Computed values

formula	symmetry	functional	result
Al₃Cr₂W₄C₃	C2/c, #15	DFT (r2SCAN)	n(C 2p) per atom summed over filled states 3.2; centre of gravity of the occupied C 2p states with respect to the Fermi energy -5.82 eV
Cu₂Pd₉Sb	P4/mmm, #123	DFT (r2SCAN)	n(Pd 4d) per atom summed over filled states 9.4; centre of gravity of the occupied Pd 4d states with respect to the Fermi energy -2.71 eV; n(Cu 3d) per atom summed over filled states 9.8; centre of gravity of the occupied Cu 3d states with respect to the Fermi energy -2.09 eV; n(Sb 5s) per atom summed over filled states 1.6; centre of gravity of the occupied Sb 5s states with respect to the Fermi energy -9.97 eV
PtRh₃Sr₂As₄	P4̄m2, #115	DFT (r2SCAN)	n(Rh 4d) per atom summed over filled states 8.4; centre of gravity of the occupied Rh 4d states with respect to the Fermi energy -2.69 eV; n(Pt 5d) per atom summed over filled states 9.0; centre of gravity of the occupied Pt 5d states with respect to the Fermi energy -3.70 eV; n(As 4s) per atom summed over filled states 1.7; centre of gravity of the occupied As 4s states with respect to the Fermi energy -11.80 eV
Sr3Ir2In2	Pbcm	DFT (r2SCAN)	n(Ir 5d) per atom summed over filled states 8.5; centre of gravity of the occupied Ir 5d states with respect to the Fermi energy -1.78 eV; n(In 5s) per atom summed over filled states 1.5; centre of gravity of the occupied In 5s states with respect to the Fermi energy -5.66 eV; n(In 5p) per atom summed over filled states 2.5; centre of gravity of the occupied In 5p states with respect to the Fermi energy -2.06 eV
Tc₄LaGe₂	Cmmm, #65	DFT (r2SCAN)	n(Ge 4s) per atom summed over filled states 1.3; centre of gravity of the occupied Ge 4s states with respect to the Fermi energy -8.93 eV; n(Ge 4p) per atom summed over filled states 2.9; centre of gravity of the occupied Ge 4p states with respect to the Fermi energy -3.00 eV
InCrTeO6	P-31c	r²SCAN+U	n(Te 5s) per atom summed over filled states 0.7; occupied Te 5s band centre relative to the VBM -10.18 eV; n(Te 5p) per atom summed over filled states 1.2; occupied Te 5p band centre relative to the VBM -6.24 eV; n(O 2p) per atom summed over filled states 5.0; occupied O 2p band centre relative to the VBM -3.44 eV
RuNbLaGe₂	I4̄m2, #119	DFT (r2SCAN)	n(La 5d) per atom summed over filled states 2.1; centre of gravity of the occupied La 5d states with respect to the Fermi energy -2.87 eV; n(La 4f) per atom summed over filled states 0.2; centre of gravity of the occupied La 4f states with respect to the Fermi energy -1.94 eV; n(Nb 4d) per atom summed over filled states 4.2; centre of gravity of the occupied Nb 4d states with respect to the Fermi energy -2.57 eV
MnK₂PO₃F₄	P2₁/c, #14	r²SCAN+U	n(O 2p) per atom summed over filled states 5.1; occupied O 2p band centre relative to the VBM -3.26 eV; n(F 2p) per atom summed over filled states 5.7; occupied F 2p band centre relative to the VBM -3.94 eV
PtRh₃Y₂Si₄	P4̄m2, #115	DFT (r2SCAN)	n(Si 3p) per atom summed over filled states 2.8; centre of gravity of the occupied Si 3p states with respect to the Fermi energy -3.92 eV
GaPdY₂	P4/mmm, #123	DFT (r2SCAN)	n(Ga 4p) per atom summed over filled states 2.3; centre of gravity of the occupied Ga 4p states with respect to the Fermi energy -2.02 eV
Sn₂InYBr₈	P2/m, #10	r²SCAN+rVV10	n(Y 4d) per atom summed over filled states 1.7; n(In 5s) per atom summed over filled states 1.9; occupied In 5s band centre relative to the VBM -2.45 eV; n(In 5p) per atom summed over filled states 0.9; n(Sn 5s) per atom summed over filled states 2.0; occupied Sn 5s band centre relative to the VBM -5.78 eV
Mn₅Ge₃B	P6₃/mcm, #193	DFT (r2SCAN)	n(Mn 3d) per atom summed over filled states 5.9; centre of gravity of the occupied Mn 3d states with respect to the Fermi energy -2.59 eV; n(Ge 4s) per atom summed over filled states 1.4; centre of gravity of the occupied Ge 4s states with respect to the Fermi energy -9.82 eV; n(Ge 4p) per atom summed over filled states 3.1; centre of gravity of the occupied Ge 4p states with respect to the Fermi energy -4.28 eV
FeCrV₂	Fm3̄m, #225	DFT (r2SCAN)	n(V 3d) per atom summed over filled states 3.9; centre of gravity of the occupied V 3d states with respect to the Fermi energy -2.06 eV; n(Cr 3d) per atom summed over filled states 5.3; centre of gravity of the occupied Cr 3d states with respect to the Fermi energy -1.94 eV; n(Fe 3d) per atom summed over filled states 6.7; centre of gravity of the occupied Fe 3d states with respect to the Fermi energy -2.94 eV
CaRu4Sn6	I-42m	DFT (r2SCAN)	n(Ru 4d) per atom summed over filled states 7.6; centre of gravity of the occupied Ru 4d states with respect to the Fermi energy -1.92 eV; n(Sn 5s) per atom summed over filled states 1.4; centre of gravity of the occupied Sn 5s states with respect to the Fermi energy -7.15 eV; n(Sn 5p) per atom summed over filled states 2.5; centre of gravity of the occupied Sn 5p states with respect to the Fermi energy -2.72 eV
La2Mo2C3	C2/m	DFT (r2SCAN)	n(La 5d) per atom summed over filled states 2.1; n(La 4f) per atom summed over filled states 0.2; centre of gravity of the occupied La 4f states with respect to the Fermi energy -1.85 eV; n(Mo 4d) per atom summed over filled states 4.9; centre of gravity of the occupied Mo 4d states with respect to the Fermi energy -2.87 eV; n(C 2p) per atom summed over filled states 3.1
Ba₆Si₂Bi	Immm, #71	DFT (r2SCAN)	n(Ba 5p) per atom summed over filled states 6.0; centre of gravity of the occupied Ba 5p states with respect to the Fermi energy -14.36 eV; n(Si 3p) per atom summed over filled states 4.0; centre of gravity of the occupied Si 3p states with respect to the Fermi energy -1.42 eV; n(Bi 6s) per atom summed over filled states 1.9; centre of gravity of the occupied Bi 6s states with respect to the Fermi energy -10.43 eV
IrTa₈Ti₂	C2/m, #12	DFT (r2SCAN)	n(Ti 3d) per atom summed over filled states 2.9; centre of gravity of the occupied Ti 3d states with respect to the Fermi energy -1.28 eV; n(Ta 5d) per atom summed over filled states 4.1; centre of gravity of the occupied Ta 5d states with respect to the Fermi energy -1.91 eV; n(Ir 5d) per atom summed over filled states 7.8; centre of gravity of the occupied Ir 5d states with respect to the Fermi energy -3.76 eV
C₂₁H₁₆OS	P1̄, #2	r²SCAN+rVV10	n(C 2p) per atom summed over filled states 2.8; occupied C 2p band centre relative to the VBM -5.06 eV; n(H 1s) per atom summed over filled states 0.7; occupied H 1s band centre relative to the VBM -6.06 eV; n(O 2p) per atom summed over filled states 4.1; occupied O 2p band centre relative to the VBM -5.86 eV
Ni₄NbB₂	Cmmm, #65	DFT (r2SCAN)	n(Nb 4d) per atom summed over filled states 4.1; centre of gravity of the occupied Nb 4d states with respect to the Fermi energy -3.45 eV; n(Ni 3d) per atom summed over filled states 8.8; centre of gravity of the occupied Ni 3d states with respect to the Fermi energy -2.38 eV; n(B 2p) per atom summed over filled states 2.7; centre of gravity of the occupied B 2p states with respect to the Fermi energy -4.58 eV
Ag₃Ca₃AsP₂	P6̄2m, #189	DFT (r2SCAN)	n(Ag 4d) per atom summed over filled states 9.9; centre of gravity of the occupied Ag 4d states with respect to the Fermi energy -5.39 eV; n(As 4s) per atom summed over filled states 1.8; centre of gravity of the occupied As 4s states with respect to the Fermi energy -11.46 eV; n(As 4p) per atom summed over filled states 4.6; centre of gravity of the occupied As 4p states with respect to the Fermi energy -3.24 eV
GaCsSiO₄	P6₃, #173	DFT (r2SCAN)	n(Cs 5p) per atom summed over filled states 5.9; occupied Cs 5p band centre relative to the VBM -5.94 eV; n(Ga 4s) per atom summed over filled states 0.4; occupied Ga 4s band centre relative to the VBM -6.66 eV; n(Ga 4p) per atom summed over filled states 0.8; occupied Ga 4p band centre relative to the VBM -4.02 eV
VNbMgO₆	P4₂nm, #102	DFT (r2SCAN)	n(Nb 4d) per atom summed over filled states 2.5; occupied Nb 4d band centre relative to the VBM -4.20 eV; n(V 3d) per atom summed over filled states 2.8; occupied V 3d band centre relative to the VBM -4.18 eV; n(O 2p) per atom summed over filled states 4.9; occupied O 2p band centre relative to the VBM -2.86 eV
NiLaPoO₆	C2, #5	r²SCAN+U	n(La 5d) per atom summed over filled states 1.0; occupied La 5d band centre relative to the VBM -3.02 eV; n(La 4f) per atom summed over filled states 0.2; occupied La 4f band centre relative to the VBM -1.97 eV; n(Ni 3d) per atom summed over filled states 8.0; occupied Ni 3d band centre relative to the VBM -3.34 eV
Ba4Bi3ScO12	Im-3m	DFT (r2SCAN)	n(Ba 5p) per atom summed over filled states 5.9; centre of gravity of the occupied Ba 5p states with respect to the Fermi energy -12.41 eV; n(Bi 6s) per atom summed over filled states 1.2; centre of gravity of the occupied Bi 6s states with respect to the Fermi energy -9.32 eV; n(Bi 6p) per atom summed over filled states 1.1; centre of gravity of the occupied Bi 6p states with respect to the Fermi energy -5.33 eV